Computed values

h-BN [P63/mmc], Al on B's site next to Al on B's site, at the measured lattice, charge +1, spin 1/2, about C2 symmetry, nucleus: B with 3 N at 1.43 to 1.45 Å, 3.7 Å from the atom with the most spin, mean of 2 alike by r2SCAN on HSE06 geometries (remark: in a test radical the isotropic part was over 25% off the all-electron value) → isotropic ¹¹B hyperfine coupling constant 0.43 MHz, axial part b of the boron-11 hyperfine tensor (where A∥ = a + 2b) 0.69 MHz